{"formula": "rocksalt cadmium oxide", "case": "(001) slab, 11.8 Å film", "xc": "PBEsol", "mean distance to the closest neighbouring atom [angstrom]": 2.345, "z_max − z_min of the slab's atomic positions [angstrom]": 9.415, "minimum interatomic distance [angstrom]": 2.336}
{"formula": "Zn₃SSe₂", "sg": "Cmc2₁, No. 36", "case": "(100) slab, 17.6 Å film", "xc": "PBEsol", "IP [eV]": 5.79}
{"formula": "ordered PbS₀.₆Se₀.₄", "sg": "Immm, No. 71", "case": "(010) slab, 12.2 Å film", "xc": "PW91", "remark": "doubtful: it includes the strain energy of another functional's geometry", "surface formation energy [J m-2]": 0.23}
{"formula": "Ag (silver)", "sg": "Fm3̄m, No. 225", "case": "(001) slab, 14.2 Å film", "xc": "SCC-DFTB (tight binding)", "surface formation energy [J m-2]": 1.19, "observed": "Ag (Fm-3m): mean surface energy = 1.14 J/m² (crystal-vapour)"}
{"formula": "K2WBr5Cl", "sg": "I4mm", "xc": "r2SCAN", "density ρ [g/cc]": 4.247, "mean distance to the closest neighbouring atom [angstrom]": 2.732, "a-axis length [angstrom]": 7.376, "cell parameter along the c axis [angstrom]": 10.02, "nearest-neighbor distance averaged over Cl atoms [angstrom]": 2.356, "nearest-neighbor distance averaged over Br atoms [angstrom]": 2.528}
{"formula": "Pb₂SnLa", "sg": "P4/mmm, No. 123", "xc": "r2SCAN", "remark": "doubtful", "density of states N(E) averaged over approximately E_F ± 0.4 eV [states/eV per atom]": 0.534}
{"formula": "AlRu₂Mo", "sg": "Fm3̄m, No. 225", "xc": "PET-OMat-S (machine-learned potential)", "remark": "without LO-TO splitting", "highest phonon wavenumber at q = 0 (without LO–TO splitting) [1/cm]": 300}
{"formula": "MgCa₃Si₂", "sg": "Pn3̄m, No. 224", "xc": "PBE", "average volume per atom [Å3/atom]": 28.7}
{"formula": "SnCdTe₃", "sg": "R3m, No. 160", "case": "Sb substituting for Sn, 1 in 7", "xc": "r2SCAN", "remark": "doubtful: it includes the strain energy of another functional's geometry", "ΔE_sub [eV]": 0.24}
{"formula": "Nb (niobium)", "sg": "Im3̄m, No. 229", "case": "(001) slab, 21.5 Å film", "xc": "EAM (force field)", "surface formation energy [J m-2]": 2.36, "observed": "Nb (Im-3m): mean surface energy = 2.1 J/m² (high temperature, printed temperature unit doubtful)"}
{"formula": "WSeTe", "case": "sheet, under +1.2% of biaxial strain in its plane", "xc": "HSE06@PBE", "remark": "doubtful", "CBM depth below vacuum [eV]": 3.57}
{"formula": "ordered Ga₀.₅Al₀.₅N", "sg": "P3m1, No. 156", "case": "(112̄0) slab, 9.5 Å film", "xc": "PBE", "mean distance to the closest neighbouring atom [angstrom]": 1.876, "z_max − z_min of the slab's atomic positions [angstrom]": 8.054, "minimum interatomic distance [angstrom]": 1.803}